According to DFT (PBEsol), the band of the bend of SiH bonded to three Si (2 modes per cell) at the reacting site after the step SiH3* → SiH* + H2(g) (at two bonded surface atoms (Ge-SiH3 and Ge-H)) on Si(110) surface with all other sites capped by H (1.3 nm² cell) (remark: not checked against measurements; the product may have lower forms) has a surface-normal component of the infrared intensity per cell of 1.7 km/mol.
According to rev-vdW-DF2, the band of the Si-O stretch of O bonded to Hf and Si (mixed with the Hf-O stretch of O bonded to Hf and Si; one mode per cell) at the reacting site before the step O-HfCl3* + NH3 → O-HfCl2(NH2)* + HCl (earlier: HfCl4 binds at O-H and loses Cl as HCl) on α-cristobalite SiO2(101) with 4.9 single silanols per nm² (1.6 nm² cell) (remark: not checked against measurements) has a surface-normal component of the infrared intensity per cell of 340 km/mol.